211 MAX phase AlNb2C, neutral niobium vacancy, 32 atoms/cell; DFT-PBE; DOS within ~0.4 eV of EF 0.403 states/eV per atom
Sb2OTe2 (C2/m), ultrathin sheet, 2-layer; PBEsol+D3(BJ); electron affinity 3.99 eV